Within r2SCAN, a (101) slab of ScTi₂Fe₃ in P4/mmm, tetragonal (11.2 Å film) (remark: doubtful) is found to have a magnetization M of 0.38 μ_B/atom.
A (101̄0) slab of Zr₃CoNi₂Al₃ in P6̄2m, hexagonal (17.6 Å film) was studied in r2SCAN+rVV10, where its electronic DOS in a window of about ±0.2 eV centered on the Fermi energy equals 0.712 states/eV per atom.
kononovite (NaMgSO₄F) was studied in r2SCAN, where its optical transition energy (median) equals 14.13 eV.
A nickel dopant on a scandium site (NiSc) (site 2 of 2) in Sc₂S₃ in Fddd, orthorhombic (1 in 16) was studied in LDA, where its total spin moment ms of the cell equals 0.999 μ_B and its largest local magnetic moment (spin contribution) equals 0.626 μ_B.
Within LDA, Pt substituting for Al in chalcopyrite CuAlS2 in I-42d (1 in 8) (remark: doubtful: it includes the strain energy of another functional's geometry) is found to have a ΔE_sub of 3.59 eV.
Neutral zirconium on the bismuth site (ZrBi) in Zr₄ZnC₂Bi in P6̄m2, hexagonal (32-atom cell) was studied in r2SCAN, where its average outward movement of the atoms coordinating the defect site equals 0.004 Å and its displacement d_max of the most displaced host atom equals 0.109 Å.
Within r2SCAN, a mercury dopant on a gold site (HgAu) in Mg₂PdAu₄Zn in P4/mmm, tetragonal (1 in 16) is found to have a unit cell dimension a of 4.238 Å, a cell parameter along the c axis of 7.400 Å, a mean distance between the dopant and its 12 nearest neighbours of 2.914 Å and a per-atom volume change ΔV/V0 of 0.718 %.
Within r2SCAN+D3(BJ), Pt3TeS4Se in R3 is found to have a volume per atom of 20.0 Å3/atom.